## PdBi in Cmc21, r2SCAN structure, axes b < a < c
LAK + Boltzmann transport with a constant mean free path results
remark: not checked against measurements
three-axis average of the transverse orbital MR at a field-mean free path product of 100 T nm: 2.7 %
three-axis average of the transverse orbital MR at a field-mean free path product of 1000 T nm: 53 %
orbital contribution to the longitudinal magnetoresistance at Bλ = 100 T nm, averaged over x, y and z: 1.1 %
orbital contribution to the longitudinal magnetoresistance at Bλ = 1000 T nm, averaged over x, y and z: 16 %

## Y3Os8B6 in Fmmm, r2SCAN-relaxed structure, a < b < c
PBEsol + Boltzmann transport with a constant mean free path results
remark: not checked against measurements
three-axis average of the transverse orbital MR at a field-mean free path product of 100 T nm: 4.0 %
three-axis average of the transverse orbital MR at a field-mean free path product of 1000 T nm: 86 %
orbital contribution to the longitudinal magnetoresistance at Bλ = 100 T nm, averaged over x, y and z: 1.9 %
orbital contribution to the longitudinal magnetoresistance at Bλ = 1000 T nm, averaged over x, y and z: 29 %

## Li3Ga2 in R-3m, geometry optimized at the r²SCAN level
HSE06 + Boltzmann transport with a constant mean free path results
remark: not checked against measurements
three-axis average of the transverse orbital MR at a field-mean free path product of 100 T nm: 0.93 %
three-axis average of the transverse orbital MR at a field-mean free path product of 1000 T nm: 18 %
orbital contribution to the longitudinal magnetoresistance at Bλ = 100 T nm, averaged over x, y and z: 0.36 %
orbital contribution to the longitudinal magnetoresistance at Bλ = 1000 T nm, averaged over x, y and z: 13 %

## Y4RuCd in F-43m, r2SCAN structure
HSE06 + Boltzmann transport with a constant mean free path results
remark: not checked against measurements
three-axis average of the transverse orbital MR at a field-mean free path product of 100 T nm: 6.7 %
three-axis average of the transverse orbital MR at a field-mean free path product of 1000 T nm: 200 %
orbital contribution to the longitudinal magnetoresistance at Bλ = 100 T nm, averaged over x, y and z: 2.4 %
orbital contribution to the longitudinal magnetoresistance at Bλ = 1000 T nm, averaged over x, y and z: 22 %

## CaAg in Cmcm, at the r2SCAN equilibrium geometry, lattice constants ordered a < c < b
r2SCAN+SOC + Boltzmann transport with a constant mean free path results
remark: not checked against measurements
three-axis average of the transverse orbital MR at a field-mean free path product of 100 T nm: 1.8 %
three-axis average of the transverse orbital MR at a field-mean free path product of 1000 T nm: 43 %
orbital contribution to the longitudinal magnetoresistance at Bλ = 100 T nm, averaged over x, y and z: 0.55 %
orbital contribution to the longitudinal magnetoresistance at Bλ = 1000 T nm, averaged over x, y and z: 12 %

## half-Heusler MgNiSb in F-43m, geometry optimized at the r²SCAN level
r2SCAN+SOC + Boltzmann transport with a constant mean free path results
remark: not checked against measurements
three-axis average of the transverse orbital MR at a field-mean free path product of 100 T nm: 0.49 %
three-axis average of the transverse orbital MR at a field-mean free path product of 1000 T nm: 18 %
orbital contribution to the longitudinal magnetoresistance at Bλ = 100 T nm, averaged over x, y and z: 0.48 %
orbital contribution to the longitudinal magnetoresistance at Bλ = 1000 T nm, averaged over x, y and z: 15 %

## Hg in P6/mmm, geometry optimized at the r²SCAN level
r2SCAN+SOC + Boltzmann transport with a constant mean free path results
remark: not checked against measurements; the lattice has imaginary phonons at 295 K in one or more functionals
three-axis average of the transverse orbital MR at a field-mean free path product of 100 T nm: 1.1 %
three-axis average of the transverse orbital MR at a field-mean free path product of 1000 T nm: 45 %
orbital contribution to the longitudinal magnetoresistance at Bλ = 100 T nm, averaged over x, y and z: 0.20 %
orbital contribution to the longitudinal magnetoresistance at Bλ = 1000 T nm, averaged over x, y and z: 5.5 %

## Pt3Ga in I4/mcm, r2SCAN structure
PBEsol + Boltzmann transport with a constant mean free path results
remark: not checked against measurements; the lattice has imaginary phonons at 295 K in one or more functionals
three-axis average of the transverse orbital MR at a field-mean free path product of 100 T nm: 1.3 %
three-axis average of the transverse orbital MR at a field-mean free path product of 1000 T nm: 31 %
orbital contribution to the longitudinal magnetoresistance at Bλ = 100 T nm, averaged over x, y and z: 0.76 %
orbital contribution to the longitudinal magnetoresistance at Bλ = 1000 T nm, averaged over x, y and z: 18 %

## Ca2Rh5B4 in Fmmm, r2SCAN-relaxed structure, a < b < c
HSE06 + Boltzmann transport with a constant mean free path results
remark: not checked against measurements
three-axis average of the transverse orbital MR at a field-mean free path product of 100 T nm: 1.5 %
three-axis average of the transverse orbital MR at a field-mean free path product of 1000 T nm: 38 %
orbital contribution to the longitudinal magnetoresistance at Bλ = 100 T nm, averaged over x, y and z: 0.84 %
orbital contribution to the longitudinal magnetoresistance at Bλ = 1000 T nm, averaged over x, y and z: 21 %

## B2 ScRu in Pm-3m, geometry optimized at the r²SCAN level
LAK + Boltzmann transport with a constant mean free path results
remark: not checked against measurements
three-axis average of the transverse orbital MR at a field-mean free path product of 100 T nm: 0.93 %
three-axis average of the transverse orbital MR at a field-mean free path product of 1000 T nm: 22 %
orbital contribution to the longitudinal magnetoresistance at Bλ = 100 T nm, averaged over x, y and z: 0.20 %
orbital contribution to the longitudinal magnetoresistance at Bλ = 1000 T nm, averaged over x, y and z: 5.7 %

## YCuSb2 in P4/nmm, geometry optimized at the r²SCAN level
PBEsol + Boltzmann transport with a constant mean free path results
remark: not checked against measurements
three-axis average of the transverse orbital MR at a field-mean free path product of 100 T nm: 2.7 %
three-axis average of the transverse orbital MR at a field-mean free path product of 1000 T nm: 66 %
orbital contribution to the longitudinal magnetoresistance at Bλ = 100 T nm, averaged over x, y and z: 1.7 %
orbital contribution to the longitudinal magnetoresistance at Bλ = 1000 T nm, averaged over x, y and z: 29 %